DFT results

Compound & Space group & Theory & ⟨ħω_p⟩ [eV] \\
\hline
ZnCo$_{4}$Si$_{3}$ & R3 & r²SCAN, from the Fermi surface & 1.43 \\
Hf5GaSn3 & P63/mcm & r²SCAN+rVV10, from the Fermi surface & 2.94 \\
Al$_{2}$Si & Fm$\bar{3}$m & r²SCAN, from the Fermi surface & 8.77 \\
Hf$_{4}$C$_{3}$N & R$\bar{3}$m & r²SCAN, from the Fermi surface & 4.72 \\